Computed values

formula	space group	system	method	remark	DOS within ~0.2 eV of EF [states/eV per atom]
PbTaSe2	P-6m2	(11-20)-oriented surface, film 8.5 angstroms in thickness	AM05	doubtful	0.321